Simulation summary

r²SCAN-D4//ωB97X-D3(BJ) gives the gas-phase dissociative electron attachment e⁻ + RhCp(CO)(thf) → Rh(CO)(thf) + Cp⁻ (thf: tetrahydrofuran) (remark: not checked against measurements) a thermochemical threshold energy at 0 K of 1.22 eV.

r²SCAN on HSE06 geometries predicts that a complex of an Al-on-Hf substitution and a W-on-Hf substitution (Al_Hf–W_Hf) in ordered Hf0.5Zr0.5O2 [No. 7] (polar orthorhombic phase, Hf and Zr in alternate (001) planes, charge 0, spin 1/2, about C1 symmetry, nucleus: O with 1 W at 1.94 Å, 1 Zr at 2.21 Å and 1 Hf at 2.24 Å, 1.94 Å from the atom with the most spin) has a quadrupole coupling eQVzz/h of ¹⁷O of 3.63 MHz and a net spin on the atom (in its Voronoi cell) of 0.064 electrons.

r²SCAN+rVV10 gives the reaction HI(g) → I(surface) + 1/2 H2(g) on W(110) slab, initially bare, with I surface coverage of 3.5 atoms per square nanometre (A = 0.85 nm² per surface cell) (remark: this method missed its lab check) a mean reaction energy (from zero up to this coverage) of -2.68 eV.

r²SCAN on HSE06 geometries predicts that a complex of an Al-on-Si substitution and a P-on-Si substitution (Al_Si–P_Si) in zircon-type HfSiO4 (charge +1, spin 1/2, about Cs symmetry, nucleus: P with 4 O at 1.54 Å, part of the defect, 5.23 Å from the atom with the most spin) (remark: the isotropic part lacks core polarization) has an isotropic ³¹P hyperfine coupling a of -0.35 MHz and an axial ³¹P hyperfine coupling b (A∥ = a + 2b) of 0.19 MHz.